Calculated properties

Ag2Ge2Sb2Se5S(010) [Pc]
functional: r2SCAN meta-GGA
E_vac − E_VBM: 5.4 eV